| crystal | symmetry | system | theory | remark | result |
|---|---|---|---|---|---|
| ZnTe | - | antimony replacing tellurium, q = -1, without phonon-carrier scattering | HSE06 (partly with r2SCAN force constants) + T-matrix and Boltzmann transport | the same calculation in r2SCAN missed its lab check on dopants that give free carriers; the defect's scattering is probably a little low; the change in the bonds probably reaches beyond the atoms calculated | defect density threshold for 10% suppression of κph at T = 300 K 2.3e+20 cm⁻³ |
| hydroxylated m-HfO2(-111) with terminal and bridging OH coverages of 2.3 and 2.3 nm⁻² | - | Si atom (in H3OSi; bonded to 2 H and O, and to 2 O of the surface) of the adsorbed product of the step O-SiH2(NHtBu)* + H2O → O-SiH2(OH)* + tBuNH2 (earlier: SiH2(NHtBu)2 binds at O-H and loses NHtBu as tBuNH2), adsorbed at an areal density of 0.76/nm² | HSE06 ΔSCF on r2SCAN+rVV10 geometries | not checked against measurements; the product may have lower forms | core-level Si 2p3/2 binding-energy shift (relative to Si bonded to 2 H and 2 N in gaseous SiH2(NHtBu)2) 0.48 eV |
| gaseous B(CF3)Cl2 | - | name: dichloro(trifluoromethyl)borane | binary-encounter-Bethe (BEB) theory on G0W0 levels//ωB97X-D3(BJ) | not checked against measurements | total ionisation cross section σ_ion for 200 eV electrons 10.5 Å²; total ionisation cross section σ_ion for 500 eV electrons 6.56 Å²; total ionisation cross section σ_ion for 1000 eV electrons 4.08 Å² |
| AlN | - | boron replacing aluminum neighboring lithium replacing aluminum, defect charge of -2 | r²SCAN | such values missed their lab check | initial-state N 1s core-level binding energy shift relative to the pristine crystal for an atom 1.0 Å from the defect center -1.60 eV; initial-state ΔEB(N 1s), defective minus perfect crystal, for a single atom 2.3 Å from the defect centre (lower signed value of 2 site types there) -0.68 eV; initial-state N 1s core-level binding energy shift relative to the pristine crystal for an atom 2.3 Å from the defect center (higher value of 2 inequivalent site types at that distance) -0.62 eV; initial-state ΔEB(N 1s), defective minus perfect crystal, for a single atom 2.6 Å from the defect centre (lower signed value of 2 site types there) -2.14 eV; initial-state N 1s core-level binding energy shift relative to the pristine crystal for an atom 2.6 Å from the defect center (higher value of 2 inequivalent site types at that distance) -1.98 eV; initial-state N 1s core-level binding energy shift relative to the pristine crystal for an atom 3.1 Å from the defect center -0.63 eV |
| Pd2Si | P-62m | added Ni atom, having taken the site of one Pd, which it pushed off | r²SCAN | - | q_Bader(Ni) -0.15 e; Ni site moment, m(Ni) 0 μ_B; relaxation volume 13.1 Å^3; closest Ni-Si contact 2.30 Å; closest Ni-Pd contact 2.63 Å |
| cubic GaSb | #216 | Ga-site Mg in the core of the 30° Ga-core Shockley partial, Burgers vector 1/6⟨112⟩, line along ⟨110⟩, glide plane (111), core structure: glide set, with its core atoms paired along the line, one defect per 17.3 Å of line | dielectric-dependent r2SCAN hybrid on r2SCAN geometries | the same calculation in r2SCAN missed its lab check in Si; includes the potential of a charged line, which depends on the cell; an electronic state is unsure | binding energy to the dislocation in charge state -1 (positive = attractive) 0.22 eV |
| gaseous Sc(NEtMe)2 | - | name: bis(ethylmethylamido)scandium | ωB97M-V//ωB97X-D3(BJ) | not checked against measurements | EA_adiab 0.60 eV |
| amorphous In-Zn-O with In:Zn = 1:3 | - | Zn atom (bonded to 4 O; 3.88 Å from the defect) at an O vacancy with one H 3.7 Å away (charge -1; as H on metal; the missing O was bonded to 4 Zn; the metals nearest to the vacant site are Zn at 1.3 Å, Zn at 1.7 Å, Zn at 1.7 Å, Zn at 2.8 Å and In at 3.3 Å) | r²SCAN | such values missed their lab check; a learned potential made the glass; it may ionize in a larger cell; metals trap two of the electrons, and in HSE06 such forms are almost never as stable as charge +1; includes a lasting rearrangement of the glass | ⁶⁷Zn quadrupole coupling C_Q (eQV_zz/h) 19.0 MHz; EFG asymmetry parameter η 0.47 |
| third transition state in the aqueous cleavage of the Si-N bond of Si(NHSiH3)2(NH2)-NHSiH3 (a cluster model of silicon nitride) by HF with H3PO4 | - | 3 further explicit waters, etchant at 1 mol/L, its parts already together, associative path; at this point: Si-N breaks | ωB97M-V/SMD//B3LYP-D4 | - | WBI(Si–N_leaving) 0.15; partial charge on the central Si from IAO population analysis 1.83 e; leaving N atom charge (IAO) -0.99 e |
| wurtzite AlN alloyed with Y at 8.33% of cation sites, with Y filling contiguous (0001) planes in turn | - | free of stress, Al44Y4N48 per cell, easiest unconstrained route found for 180° polarization switching in 48 formula units | r2SCAN+rVV10 | - | cell volume per cation at the saddle point 22.21 Å^3; c/a ratio at the transition state 1.610; theoretical VBM–CBM gap (at the transition state) 3.28 eV |
| isolated Sb adatom on the bare InAs(110) surface | - | - | HSE06+D3(BJ)//r2SCAN+rVV10 | not checked against measurements | atomic adsorption energy with respect to the isolated atom (negative means binding) -1.989 eV |
| amorphous Ga-Zn-O with Ga:Zn = 1:1 | - | O atom (bonded to 2 Ga and 2 Zn at 1.91 to 2.13 Å), undefected host, quenched structure no. 8 | HSE06 on r2SCAN geometries | such values missed their lab check; a learned potential made the glass | NQCC C_Q for ¹⁷O -3.56 MHz |
| Sc adatom on free-standing single-layer 1T-PtSe2 with a V_Pt monovacancy | - | - | rev-vdW-DF2 on r2SCAN+rVV10 geometries | not checked against measurements; may not be converged; the atom pulls one of the sheet's from its place; from below, a trap on the path costs more to leave; leaving the opening costs more | crossing barrier from the upper face to the lower face, with the landed adatom as initial state 3.92 eV; through-layer migration barrier for an atom landing on the lower face, relative to its landing site 0.20 eV |
| Cu | Fm-3m | randomly placed Ir atoms on Cu sites, 12.0 per 100 lattice sites | r2SCAN on PBEsol geometries | - | approximate relative contribution of copper to the PDOS at EF 60 %; approximate relative contribution of iridium to the PDOS at EF 40 % |
| amorphous In-Zn-O with In:Zn = 1:5 | - | O atom (bonded to 1 In and 3 Zn; 2.82 Å from the defect) at an O vacancy holding one H (charge +1; as H on metal; the missing O was bonded to 2 In and 2 Zn; nearest metals Zn at 2.0 Å, Zn at 2.0 Å, In at 2.2 Å, In at 2.9 Å and Zn at 3.2 Å) | HSE06 on r2SCAN geometries | such values missed their lab check; a learned potential made the glass | NQCC C_Q for ¹⁷O -2.87 MHz |
| In-Ga-Zn oxide (amorphous, 1:3:6 metal atomic ratio) | - | In atom (neighbours O at 2.06, 2.11, 2.16, 2.17 and 2.33 Å; nearest metal Ga at 3.11 Å; 4.69 Å from the defect) at an O vacancy holding one H (charge 0; as H on metal; the missing O was bonded to 2 Ga and 2 Zn; nearest metals Zn at 2.0 Å, Zn at 2.1 Å, Ga at 2.1 Å, Ga at 2.3 Å and Zn at 3.1 Å) | LAK on r2SCAN geometries | not checked against measurements; a learned potential made the glass; the isotropic part lacks core polarization; this form is never the stable one in HSE06 | ¹¹⁵In Fermi contact hyperfine coupling 97.0 MHz; ¹¹⁵In hyperfine interaction along the principal axis of weakest coupling 93.0 MHz; ¹¹⁵In A-tensor principal value (middle by absolute value) 93.0 MHz; ¹¹⁵In HFCC (largest-magnitude principal component) 104 MHz |
| gaseous MoF2Cl3 | - | name: trichlorodifluoromolybdenum | G0W0@ωB97X-D3(BJ)//ωB97X-D3(BJ) | not checked against measurements | binding energy of the occupied level numbered 13 from the HOMO, degenerate sets counted once 16.5 eV; binding energy of the occupied level numbered 14 from the HOMO, degenerate sets counted once 17.2 eV; binding energy of the occupied level numbered 15 from the HOMO, degenerate sets counted once 17.6 eV; binding energy of the occupied level numbered 16 from the HOMO, degenerate sets counted once 18.3 eV; binding energy of the occupied level numbered 17 from the HOMO, degenerate sets counted once 25.1 eV; binding energy of the occupied level numbered 18 from the HOMO, degenerate sets counted once 26.0 eV |
| hydroxylated (0001) slab of wurtzite ZnO (bridging OH: 5.6 nm⁻²) | - | Ta atom (in Cl4Ta; bonded to 4 Cl, and to 2 O of the surface) of reacted TaCl5 (split into Cl4Ta (on O and Zn) and Cl (on Zn)), adsorbed at an areal density of 0.92/nm² | PBEsol ΔSCF on r2SCAN+rVV10 geometries | its lab check passed, but had no case like this; the slab has an unscreened polarization field; the slab's own field lowers the top's lines by roughly 0.2 eV against the substrate's; its calibration, in a metal, may not carry over; other products may be lower; less sure, as electrons probably drifted into a level that the hole pulls down; less sure for a transition metal in a compound | BE(Ta 4f7/2) relative to E_vac of the surface prior to adsorption (single-line experimental calibration) 29.01 eV |
| α-cristobalite SiO2(101) surface with 4.9 single silanol groups/nm² | - | reaction O-SiH2(NHtBu)* + MeOH → O-SiH2(OMe)* + tBuNH2 (co-reactant's ligand exchange; following O-H* + SiH2(NHtBu)2 → O-SiH2(NHtBu)* + tBuNH2; the grafted Si is bonded to one O of the surface), periodic cell with a 1.63 nm² cross section | r2SCAN+rVV10 | the saddle covers only part of the step | out-of-plane dipole moment change per cell from the starting surface to the transition state (outward positive) 0.31 e Å |
| N2H4(ads) → NH2NH(ads) + H(ads) on Mo(110) at a CH2CHCHCH2 precoverage of 1.8 nm⁻² | - | simulation cell of 1.12 nm² in the surface plane | harmonic transition-state theory on optB88-vdW//rev-vdW-DF2 | the same calculation in rev-vdW-DF2 missed its lab check on clean surfaces' barriers; the layer has a lower arrangement that the search missed | base-10 logarithm of the forward reaction rate constant in s⁻¹ at 200 °C 9.5; base-10 logarithm of the forward reaction rate constant in s⁻¹ at 300 °C 10.2; base-10 logarithm of the forward reaction rate constant in s⁻¹ at 400 °C 10.6; log10 kb (s⁻¹ per site, unit coverages) at 300 °C -2.0 |
| amorphous In-Ga-O with In:Ga = 1:2 | - | O atom (bonded to 1 In and 2 Ga at 1.77 to 2.08 Å), undefected host, quenched structure no. 5 | HSE06 on r2SCAN geometries | such values missed their lab check; a learned potential made the glass | NQCC C_Q for ¹⁷O 4.54 MHz |
| amorphous InGaZnO4 (a-InGaZnO4) | - | O atom (bonded to 2 In and 1 Zn; 2.74 Å from the defect) at an O vacancy (charge +2; the missing O was bonded to 2 Ga and 1 Zn; nearest metals Zn at 2.1 Å, Ga at 2.4 Å, Zn at 2.9 Å, Ga at 2.9 Å and In at 3.1 Å) | r²SCAN | such values missed their lab check; a learned potential made the glass | NQCC C_Q for ¹⁷O 5.66 MHz; EFG asymmetry parameter η 0.19 |
| an O vacancy near the interface of HfO2 on Ge(001) | - | 0.2 Å into the amorphous HfO2 from interface 2, the lower (001) face of Ge against HfO2, at a site bonded to 2 Ge + 1 Hf | HSE06 | one site in one model; one charge is only metastable; includes a wider rearrangement of the stack; this method missed its lab check | Fermi level above the amorphous HfO2 VBM at which charge states 0 and -2 have equal formation energy 2.96 eV; separation between the amorphous HfO2 conduction-band edge and the 0/-2 trap level, EC − Et 2.59 eV |
| InSb (space group F-43m) doped with 4.5×10²⁰ cm⁻³ Sn occupying 3.12% of the In sublattice | - | charge-neutral periodic doping, cell fixed to the undoped r2SCAN+rVV10 lattice, dopant site symmetry -43m | r²SCAN | not checked against measurements | average Sn nearest-neighbor distance 2.853 Å; off-centre displacement of tin 0.00 Å; ⟨dNN⟩ of the replaced atom in the pure host 2.824 Å |
| reaction Rh(EtCp)(CO)2* → Rh(EtCp)(CO)* + CO* on Rh(111) precovered with 1.3 (EtCp) per nm² | - | simulation cell of 1.57 nm² in the surface plane | RPBE//rev-vdW-DF2 | - | reaction barrier measured from the adsorbed reactant 0.18 eV; transition-state level on the energy profile, with the gas-phase reactant as zero -0.80 eV |
| Si(001)-2×1 with all other surface sites capped by H | - | gain peak (mostly the scissor of BH2 bonded to two Si) in the infrared difference spectrum (after less before, reacting groups only, field normal to the surface, 20 cm-1 line width) of the step BH3(g) → BH2* + H* (at neighbouring atoms of two dimers in one row (bare Si and bare Si)), lateral cell size 2.4 nm² | r2SCAN+rVV10 | the product may have lower forms | band position (harmonic approximation) 1095 cm⁻¹ |
| amorphous In-Ga-O with In:Ga = 2:1 | - | O atom (of those within 4 Å) whose 1s level changes most at interstitial H (charge -1) | LAK ΔSCF on r2SCAN geometries | not checked against measurements; a learned potential made the glass; without the cell's charged background, about 0.2 eV higher per unit of positive charge; some sites aren't minima in HSE06; some sites include a lasting rearrangement of the glass; most sites probably have a lower form | site-averaged oxygen 1s core-electron binding energy shift (ΔCEBE) for the 6 sites bonded to 3 indium and 1 gallium atoms, relative to the oxygen mean in the defect-free film -0.15 eV; site-averaged O 1s CLS in 4-fold indium coordination (4 sites, site BE minus mean O BE in the defect-free film) -0.36 eV |
| reaction Ni(dmap)2* → Ni(CH3N(CH3)CHCH(CH3)O)(dmap)* + H* on Ni/Si-terminated NiSi(111) precovered with 2.6 N(CH3)2 per nm² | - | 1.54 nm² cell, dmap: 1-dimethylamino-2-propoxide | r2SCAN+rVV10//rev-vdW-DF2 | the same calculation in rev-vdW-DF2 missed its lab check on clean surfaces' barriers; the layer rearranges into a higher form than its reference, and a lower one may exist; any barrier to entering the layer is left out | transition-state level on the energy profile, with the gas-phase reactant as zero -0.65 eV |
| cubic ordered Mg0.25Zn0.75Se | #215 | germanium replacing magnesium, ordered phase of the alloy | HSE06 | a charge may not be stable; the host's gap may be too narrow | transition level ε(+2/+1) measured from the VBM 1.32 eV; transition level ε(+2/+1) measured down from the CBM 1.32 eV; transition level ε(+1/0) measured from the VBM 1.52 eV; transition level ε(+1/0) measured down from the CBM 1.12 eV |
| substrate-free (01-11) slab of 6 cation planes cut from hexagonal La2O3 (space group P-3m1) | - | Miller indices referred to a 3.9 × 3.9 × 6.1 Å cell, under +2% biaxial strain, clean surfaces | HSE06 on r2SCAN+rVV10 geometries | not checked against measurements | γ_surf (mean of both faces, relative to the equally strained crystal) 0.71 J m⁻²; energy relative to the bulk hexagonal (P-3m1) phase without strain 216.7 meV per cation; energy of the equally strained crystal that it was cut from relative to the bulk hexagonal (P-3m1) phase without strain 6.3 meV per cation; abs(E_vac(top face) − E_vac(bottom face)) 0.00 eV |
| amorphous In-Ga-Zn oxide (In:Ga:Zn = 3:2:1) | - | O atom (bonded to 4 In; 3.77 Å from the defect) at interstitial H (charge -1; as a hydroxyl; nearest metals In at 2.5 Å, In at 2.6 Å, Ga at 2.6 Å, In at 2.6 Å and In at 2.8 Å) | r²SCAN | not checked against measurements; a learned potential made the glass; it may ionize in a larger cell; metals trap two of the electrons, and in HSE06 such forms are almost never as stable as charge +1; without the cell's charged background, about 0.2 eV higher per unit of positive charge; with the core hole its sign may differ | initial-state oxygen 1s core-electron binding energy minus its mean value in the film without defects -0.12 eV; initial-state ΔBE(O 1s) vs. the same atom without the defect 0.09 eV |
| a free-standing (110) film of 8 cation layers cut from polar orthorhombic (Pca21) Hf0.5Zr0.5O2 | - | polar axis c, Hf and Zr in alternate planes, with 1 × (O added as a peroxide) on each face per 37 Å² cell | HSE06 on r2SCAN+rVV10 geometries | not checked against measurements; the k-mesh can miss a band edge | VBM depth below the mean vacuum level of the two faces 7.11 eV; electron affinity χ (two-surface average) 2.71 eV; theoretical VBM–CBM gap (counting any surface states) 4.40 eV |